Task: estimate the DFT (PBEsol) result for InGaPAs (space group R3m).
Answer: enthalpy of formation -0.26 eV per atom